Computed values

DD-RSH-CAM predicts that K on Mo's site in 2H-MoSe2 (P63/mmc) has a nearest-neighbour distance d_NN of K (neighbour: Se), charge -2 of 2.79 Å and a magnitude of the K displacement from its lattice site for defect charge -2 of 0.03 Å.